Computed values

| formula | symmetry | case | theory | result |
|---|---|---|---|---|
| In2Te | C2/m | -1.5% biaxial strain in the (001) plane | SOGGA | density of states N(E) averaged over approximately E_F ± 0.2 eV 0.353 states/eV per atom; energy relative to the unstrained structure 0.195 meV atom⁻¹; mean in-plane stress (negative in compression) -0.309 GPa |
| CuRuNb2 | P4/mmm | - | MS-PBEl | density of states N(E) averaged over approximately E_F ± 0.2 eV 0.777 states/eV per atom; mean Fermi velocity ⟨v_F⟩ 4.962 10⁵ m/s |
| ZrLaGe | P4/nmm | - | optB86b-vdW | density of states N(E) averaged over approximately E_F ± 0.2 eV 1.414 states/eV per atom |
| Al5As2Sb3 | R-3m | - | HSE12 | density of states N(E) averaged over approximately E_F ± 0.2 eV 0.312 states/eV per atom |
| Cu2Ca3 | Immm | - | DFT (PBEsol) | density of states N(E) averaged over approximately E_F ± 0.2 eV 0.769 states/eV per atom; unscreened plasma energy averaged over polarisation directions 4.220 eV; ρ_0λ averaged over transport directions 14.54 10⁻¹⁶ Ω m² |
| Hf3CN2 | Immm | fixed Ti3CN2 cell | DFT-LDA | density of states N(E) averaged over approximately E_F ± 0.2 eV 0.219 states/eV per atom |
| Ge3C | R-3m | on the lattice of Si3C | HSE06 hybrid DFT | density of states N(E) averaged over approximately E_F ± 0.2 eV 0.094 states/eV per atom |
| L12 Co3Ta | Pm-3m | biaxially strained by -0.75% in the (001) plane | HSE06 hybrid DFT | density of states N(E) averaged over approximately E_F ± 0.2 eV 0.338 states/eV per atom; mean Fermi velocity ⟨v_F⟩ 4.551 10⁵ m/s; energy relative to the unstrained structure 1.942 meV atom⁻¹; mean in-plane stress (negative in compression) -3.662 GPa |
| NbLuSi | P4/nmm | - | DFT-LDA | density of states N(E) averaged over approximately E_F ± 0.2 eV 0.942 states/eV per atom |
| InSc2Mg | Cmcm | - | r2SCAN meta-GGA | density of states N(E) averaged over approximately E_F ± 0.2 eV 0.711 states/eV per atom |
| alpha-ThSi2-type lanthanum digermanide | I4_1/amd | - | DFT (PBEsol) | density of states N(E) averaged over approximately E_F ± 0.2 eV 0.389 states/eV per atom |
| NiSi2 (nickel disilicide) | I4/mcm | fixed NiAl2 cell | HISS | density of states N(E) averaged over approximately E_F ± 0.2 eV 0.248 states/eV per atom |
| Ru2AgCu5 | P4/mmm | - | DFT-LDA | density of states N(E) averaged over approximately E_F ± 0.2 eV 0.579 states/eV per atom |
| PtPdLa2 | Amm2 | fixed La2PdCu cell | mBEEF | density of states N(E) averaged over approximately E_F ± 0.2 eV 0.738 states/eV per atom; mean Fermi velocity ⟨v_F⟩ 5.124 10⁵ m/s |
| RhNiScSi2 | I-4m2 | - | DFT (PBEsol) | density of states N(E) averaged over approximately E_F ± 0.2 eV 0.599 states/eV per atom; polycrystalline shear modulus in the Voigt-Reuss-Hill approximation 73.48 GPa; E_VRH 192.2 GPa; elastic tensor component C11 230.6 GPa; elastic tensor component C12 115.1 GPa; elastic tensor component C13 133.3 GPa |
| CuAu5 | P4/mmm | - | DFT-LDA | density of states N(E) averaged over approximately E_F ± 0.2 eV 0.264 states/eV per atom |